Formula	Symmetry	Case	Method	Result
orthorhombic AlIr2Mg2	Immm	(100) facet, 3.9 Å thick film	r²SCAN	mean distance to the nearest neighbour 2.474 Å; distance between the film's outermost nuclei 2.353 Å; shortest distance between two atoms 2.369 Å
rhombohedral TaBSe	R-3m	2D sheet, N = 2 layers	r2SCAN+D3(BJ)	mean distance to the nearest neighbour 2.289 Å; height between the outermost atoms 16.48 Å; mean spacing of the layers 9.845 Å
hexagonal Ni3Mg2P	P63/mmc	(10-10) facet, 4.2 Å thick film	r²SCAN	mean distance to the nearest neighbour 2.397 Å; distance between the film's outermost nuclei 2.933 Å; shortest distance between two atoms 2.273 Å
In3AlAs4	P3m1	(11-20) surface, 8.4 Å film	HSE	mean distance to the nearest neighbour 2.548 Å; distance between the film's outermost nuclei 7.014 Å; shortest distance between two atoms 2.412 Å
hexagonal SnPtLu	P-62m	(10-10) facet, 12.8 Å thick film	r²SCAN	mean distance to the nearest neighbour 2.786 Å; distance between the film's outermost nuclei 11.16 Å; shortest distance between two atoms 2.692 Å
cubic SnRh3	Pm-3m	(111) facet, 4.5 Å thick film	r²SCAN	mean distance to the nearest neighbour 2.653 Å; distance between the film's outermost nuclei 2.719 Å; shortest distance between two atoms 2.605 Å
monoclinic Al2Ga4Ca3	C2/m	(010) facet, 6.6 Å thick film	r²SCAN	mean distance to the nearest neighbour 2.778 Å; distance between the film's outermost nuclei 4.683 Å; shortest distance between two atoms 2.548 Å
tetragonal yttrium tantalate	I41md	(110) facet, 12.2 Å thick film	r²SCAN	mean distance to the nearest neighbour 1.966 Å; distance between the film's outermost nuclei 11.82 Å; shortest distance between two atoms 1.832 Å
rhombohedral tungsten diboride	R-3m	(11-20) facet, 7.5 Å thick film	r²SCAN	mean distance to the nearest neighbour 1.899 Å; distance between the film's outermost nuclei 6.187 Å; shortest distance between two atoms 1.664 Å
α-uranium trioxide	P-3m1	(10-10) facet, 13.0 Å thick film	HSE	mean distance to the nearest neighbour 2.094 Å; distance between the film's outermost nuclei 11.87 Å; shortest distance between two atoms 2.009 Å
trigonal GaTeSiAs	P3m1	2D sheet, N = 2 layers	HSE06+D3	mean distance to the nearest neighbour 2.453 Å; height between the outermost atoms 13.12 Å; mean spacing of the layers 8.359 Å
orthorhombic Ga2Ag5Ba	Immm	(010) facet, 3.8 Å thick film	r²SCAN	mean distance to the nearest neighbour 2.758 Å; distance between the film's outermost nuclei 2.702 Å; shortest distance between two atoms 2.615 Å
tetragonal AlZn4Pd5	P4/mmm	(110) facet, 8.8 Å thick film	r²SCAN	mean distance to the nearest neighbour 2.573 Å; distance between the film's outermost nuclei 6.691 Å; shortest distance between two atoms 2.507 Å
monoclinic Nb2Ba2O7	C2/m	(110) facet, 12.4 Å thick film	HSE	mean distance to the nearest neighbour 1.970 Å; distance between the film's outermost nuclei 11.09 Å; shortest distance between two atoms 1.800 Å
RhMnTe	-	(110)-oriented film, ca. 11 Å thick, in the ordered crystal's own setting, outermost Mn sites occupied by Cd	GGA-PBEsol	mean distance to the nearest neighbour 2.573 Å; height between the outermost atoms 9.295 Å; distance from a replaced site to the nearest atom of the rest of the film 2.760 Å
orthorhombic ordered AgCl0.5Br0.5	Fmm2	(100) facet, 16.8 Å thick film	HSE	mean distance to the nearest neighbour 2.584 Å; distance between the film's outermost nuclei 15.89 Å; shortest distance between two atoms 2.452 Å
AlB3As4	R3m	(11-20) surface, 3.5 Å film	r²SCAN	mean distance to the nearest neighbour 2.023 Å; distance between the film's outermost nuclei 2.841 Å; shortest distance between two atoms 1.959 Å
orthorhombic ordered Cs0.2Rb0.8Br	Immm	(001) facet, 12.2 Å thick film	HSE	mean distance to the nearest neighbour 3.407 Å; distance between the film's outermost nuclei 9.821 Å; shortest distance between two atoms 3.350 Å
rhombohedral Ca4Se3	R-3m	(11-20) facet, 10.3 Å thick film	r²SCAN	mean distance to the nearest neighbour 2.880 Å; distance between the film's outermost nuclei 8.437 Å; shortest distance between two atoms 2.831 Å
Hf4NbC2N3	Cm	(010) surface, 9.0 Å film	r²SCAN	mean distance to the nearest neighbour 2.165 Å; distance between the film's outermost nuclei 6.943 Å; shortest distance between two atoms 2.020 Å
tetragonal YB2C2	I4/mcm	(101) facet, 10.6 Å thick film	r²SCAN	mean distance to the nearest neighbour 1.710 Å; distance between the film's outermost nuclei 9.216 Å; shortest distance between two atoms 1.408 Å
Cu4NiPd	-	(110)-oriented film, roughly 9 Å in thickness, outermost Cu sites occupied by Zn	GGA-PBEsol	mean distance to the nearest neighbour 2.465 Å; height between the outermost atoms 7.894 Å; distance from a replaced site to the nearest atom of the rest of the film 2.398 Å
La4SSe5	Immm	(100) surface, 8.6 Å film	r²SCAN	mean distance to the nearest neighbour 2.846 Å; distance between the film's outermost nuclei 7.416 Å; shortest distance between two atoms 2.689 Å
pyrite-type lead dioxide	-	(110) facet, 7.6 Å thick film	GGA-PBEsol	mean distance to the nearest neighbour 2.129 Å; distance between the film's outermost nuclei 7.263 Å; shortest distance between two atoms 2.098 Å